compound & symmetry & functional & result \\
\hline
Ti$_3$Au$_3$C$_2$ & P6$_3$/mmc & DFT-r2SCAN & net moment 0.00 μB/atom \\
NaHoGe$_2$Te$_4$ & R3m & r²SCAN+rVV10 & density 6.03 g/cm³ \\